First-principles data

crystal	case	theory	remark	principal ¹³C hyperfine coupling constant of smallest magnitude [MHz]	intermediate-magnitude principal value of the ¹³C hyperfine tensor [MHz]	¹³C hyperfine tensor eigenvalue with the largest absolute value [MHz]	core-polarization contribution to the ¹³C isotropic hyperfine coupling constant [MHz]
4H-SiC	Ga_Si-F_i pair, 4H polytype, charge -1, spin 1/2, on the hexagonal site of Si, about C1 symmetry, nucleus: C with 4 Si at 1.88 to 1.89 Å, 2.81 Å from the atom with the most spin	HSE	this charge is never the stable one	16.5	16.7	33.4	-5.67